Formula & Case & Theory & Remark & Result \\
\hline
Si(100)-(2×1), with one Cl on each dimer atom & etch step (*Si)GeCl3 + Cl(g) → *Si• + GeCl4(g) (Cl• breaking the last Ge-Si back bond, from the Ge side; once the site has reacted with 2 Cl2; Ge in place of the reacting Si atom), 1.18 nm² cell & r2SCAN+rVV10 & not checked against measurements; includes the strain of a crowded layer; without the halogen atom's spin-orbit coupling & adsorption energy before reaction (negative if bound) -0.38 eV; reaction energy (from the separated reactants to the separated products) -3.72 eV \\
a single Cu adatom on Cu(111) under 3% of biaxial tension & - & r2SCAN+rVV10 & - & distance to the nearest Cu atom (at the easiest hop's saddle) 2.29 Å; height above the clean surface's outermost atom (at the easiest hop's saddle) 1.75 Å; Bader charge (at the easiest hop's saddle) 0.01 e; magnitude of its Hirshfeld spin moment (at the easiest hop's saddle) 0.00 μB \\